Computed values

Compound, Symmetry, System, Method, Remark, Result
Mo₂Si₃Ta₂W, "C2/c, #15", "neutral antisite Mo on the Si sublattice (MoSi) (next to 4 Mo, 2 Si and 4 Ta), 32-atom cell, from the pure elements", HSE06, doubtful: it includes the strain energy of another functional's geometry, E_f 3.2 eV
silver aluminum telluride, "I-42d, #122", "vanadium-on-Al substitution, 1 in 8", PBEsol+DMFT, -, maximum long-time d-shell magnetic moment in the paramagnetic phase 2.281 Bohr magnetons; maximum instantaneous local moment of a d shell 2.582 Bohr magnetons
ZnMoO4, P21/c, "(010) surface, 10.2 Å film", HSE12, -, electron affinity (EA) 3.3 eV
AgCuNiSn (010) surface, "P2₁/m, #11", 4.3 Å film, HSE06, doubtful: it includes the strain energy of another functional's geometry, surface energy γ 0.9 J/m^2